{"formula": "AgCu3Sr4", "sg": "Pmm2, no. 25", "xc": "DFT-r2SCAN", "volume [Å³/atom]": 29.1}